Calculated properties

DFT-LDA predicts that Ru5Ta [P-62m] has a shear modulus of 170 GPa and a modulus of elasticity in tension of 436 GPa.
r2SCAN meta-GGA predicts that the (001) surface plane of CuZr4Si [P4/mcc] has a work function of 4.13 eV.
r²SCAN+rVV10 predicts that CrCu2S4 [P-42m] has an E_f of -0.43 eV atom⁻¹.
r²SCAN+U+rVV10 predicts that VCrO3 [R3c] has a mean atomic volume of 9.8 Å³/atom.
r2SCAN meta-GGA predicts that Ti4CoN2 [Cmcm] has a mean atomic volume of 11.7 Å³/atom.
r2SCAN meta-GGA predicts that Pd32RhFe31 [I4/mmm] has a B0 of 176 GPa.
r2SCAN meta-GGA predicts that Al9La5 [R-3m] has a mean atomic volume of 23.6 Å³/atom.
r²SCAN+rVV10 gives the (013) surface of NbV3C2 [Imma] a γ_surf of 3.21 J/m^2.
optB86b-vdW gives Sc2BC2 [I4/mmm] a mean atomic volume of 11.7 Å³/atom.
r2SCAN meta-GGA predicts that α-zinc diphosphide (remark: no self-trapped carrier was found) has a self-trapping energy of the hole polaron of 0.00 eV.
the study of adsorption in HSE06+D4 (starting from r²SCAN+rVV10's structures) gives the (110) surface of TaRuSb [F-43m] an adsorption energy ΔE_H calculated with HSE06+D4 of -0.80 eV.
r²SCAN+rVV10 predicts that the (201) surface plane of CdBaAsF [P4/nmm] has a γ_surf of 0.82 J/m^2.